Calculated properties

At the HSE06 ΔSCF on r²SCAN geometries level, Cl on O's site next to a vacancy of O in alpha-Al2O3 (space group R-3c) (charge +1, atom: O with 3 Al at 1.80 to 1.90 Å, 2.7 Å from the defect) (remark: such values missed their lab check) shows an E_B(O 1s) − E_B(O 1s, perfect crystal) of -0.35 eV. At the PBEsol (partly with r²SCAN force constants) + T-matrix and Boltzmann transport level, the Fe_i defect in C (space group Fd-3m, No. 227) (charge state 0, 2 unpaired spins, defect concentration 1e20 cm⁻³) (remark: the same calculation in r2SCAN missed its lab check; leaves out scattering by the defect's spin or reorientation; from a small supercell, whose images affect the defect strongly) shows a lattice thermal conductivity at 300 K with a boundary scattering length of 20 nm of 55.0 W/mK, a lattice thermal conductivity at 300 K with a boundary scattering length of 100 nm of 119 W/mK and a lattice thermal conductivity at 300 K with a boundary scattering length of 1000 nm of 190 W/mK. According to rev-vdW-DF2, the reaction cyclo[C(CF3)CHC(CF3)OSiO]* → SiOC(CF3)(CHC(CF3)(O))* on Rh(111) (remark: this method missed its lab check) has a transition-state energy relative to the adsorbed reactant of 0.21 eV. According to HSE06+rVV10 on r²SCAN+rVV10 geometries, one Co atom on free-standing monolayer InSe with one Se vacancy in the upper face (where it lands from above, in a periodic sheet of 63 atoms) has an ε_HOMO relative to E_vac on the atom's side of -5.45 eV and an absolute LUMO level on the vacuum scale, atom side of -4.43 eV. According to r2SCAN, regular O atom near the a-HfO2/a-In2O3 interface (0.7 Å into the amorphous HfO2 from interface 2, total charge +1, reaction: O-H → H on another O, sought towards the channel's middle) (remark: one path at one site in one model; not checked against measurements) has a forward activation energy of 0.82 eV, an E_a,rev of 1.05 eV and an energy of reaction (final minus initial state) of -0.23 eV. At the LDA on r²SCAN+rVV10 geometries level, a tetragonal PbZr0.5Ti0.5O3(001) film (space group P4mm) between two short-circuited MoO2-terminated SrMoO3(001) electrodes (17 cation planes thick, ending in PbO, ordered alloy, cubic perovskite SrMoO3 strained to fit the film, abrupt single-domain model) (remark: not checked against measurements; sensitive to spin; carriers spilled into the film in r2SCAN+rVV10, so barriers and fields reflect a pinned band edge, not the interface) shows a normal component of the electric field within the film (negative if directed against the polarisation) of -2.9 MV/cm. At the harmonic transition-state theory on RPBE//rev-vdW-DF2 level, the reaction Co(tmeda)Cl2* + Al(N(CH3)2)2* → Co(tmeda)Cl* + Al(N(CH3)2)2Cl* on Al/Co-terminated CoAl(110) (tmeda: tetramethylethylenediamine) (remark: may include the slab's own magnetism; close to its periodic image, so may depend on the cell's size; only an estimate, as no saddle converged) shows a log10 of the site-normalized forward rate constant in s⁻¹ at unit coverages, 200 °C of 0.4, a log10 of the site-normalized forward rate constant in s⁻¹ at unit coverages, 300 °C of 2.4 and a log10 of the site-normalized forward rate constant in s⁻¹ at unit coverages, 400 °C of 3.8. According to HSE06, Pd on Si's site next to interstitial H in diamond cubic Si (space group Fd-3m) (charge 0, spin 1/2, about C1 symmetry, nucleus: Pd with 1 H at 1.66 Å and 4 Si at 2.33 to 2.44 Å, part of the defect, 2.41 Å from the atom with the most spin) has a spin density integrated over the atom's Voronoi cell of 0.185 electrons, a p-projected spin magnetization within the atom's PAW sphere of 0.034 electrons and a d contribution to the site's PAW-sphere spin magnetisation of 0.057 electrons. At the RPBE//rev-vdW-DF2 level, CCHCHCCCHO(ads) → CCHCHCCCO(ads) + H(ads) on the Mo(111) surface shows a transition-state energy relative to the adsorbed reactant of 0.59 eV. According to transition-state theory with Eckart tunneling on ωB97M-V//ωB97X-D3(BJ), the gas-phase formation of MoHCl3 and SiCl(CH3)3 from MoCl4 and SiH(CH3)3 via ligand exchange (remark: not checked against measurements) has a log10(k_∞/cm³ molecule⁻¹ s⁻¹) at 100 °C of -24.2, a log10(k_∞/cm³ molecule⁻¹ s⁻¹) at 200 °C of -22.2, a log10(k_∞/cm³ molecule⁻¹ s⁻¹) at 300 °C of -20.9 and a log10(k_∞/cm³ molecule⁻¹ s⁻¹) at 400 °C of -20.0. At the DD-PBE0 level, interstitial oxygen in amorphous indium gallium oxide (In:Ga = 1:5) (site geometry at q = 0: peroxide, O(1)–Ga 1.93, 2.01 Å, O(2)–Ga 1.94, 2.18 Å, E_F = E_C, ½O2 reference) (remark: a learned potential made the glass; not checked against measurements, and a related check on crystals missed; one site in one model) shows a ΔE_f (charge 0) of 1.00 eV and a ΔE_f (charge -2) of -2.82 eV. At the rev-vdW-DF2 level, SiBr3 adsorbed on the Si-terminated HfSi(210) surface (b < c < a) shows a Bader net charge Q_ads of -0.80 e, an adsorbate-induced work function change, one adsorbate per 1.07 nm² of 0.49 eV and a maximum harmonic vibrational wavenumber of the adsorbate of 396 cm^-1. According to vdW-DF2, NbCl5 adsorbed on bare Ru(0001) (coverage 0.99 per nm², intact) has a shortest bond length between an Nb atom of the adsorbate and an Ru atom of the surface of 2.54 Å. According to r2SCAN, V_O near the a-Al2O3/a-In3GaZn2O8 interface (3-coordinated site (all Al) in a-Al2O3, 5.2 Å away from interface 2, E_F at the top of the a-In3GaZn2O8 valence band, μ set by molecular O2) (remark: one site in one model; the defect moves or rebonds away from this site; a lower structure may be missing; not checked against measurements) has a ΔE_f, charge state +2 of 0.48 eV. According to transition-state theory on RPBE//r²SCAN+rVV10, the reaction GeH4(g) → GeH3* + H* (dissociative adsorption) at the two atoms of one dimer (bare Ge and bare Ge) on otherwise H-saturated Ge(001)(2×1) (in-plane supercell area 2.56 nm²) (remark: r2SCAN+rVV10 missed its lab check on barriers) has a log rate (base 10, s⁻¹ per free site) with the gas at 1 Torr as the initial state, at 300 °C of -3.4, a log rate (base 10, s⁻¹ per free site) with the gas at 1 Torr as the initial state, at 400 °C of -2.4 and a log rate (base 10, s⁻¹ per free site) with the gas at 1 Torr as the initial state, at 500 °C of -1.7. At the HSE06 on r²SCAN geometries level, a Zn atom (bonded to 5 O; 3.93 Å from the defect) at an O vacancy holding two H (charge +2; as one H on metal and a hydroxyl; the missing O was bonded to 1 In and 2 Ga; nearest metals Ga at 1.9 Å, Ga at 2.1 Å, In at 2.3 Å, Zn at 2.9 Å and Zn at 3.1 Å) in amorphous-phase InGaZnO4 (remark: such values missed their lab check; a learned potential made the glass; includes a lasting rearrangement of the glass) shows a ⁶⁷Zn quadrupolar coupling constant C_Q of 19.3 MHz.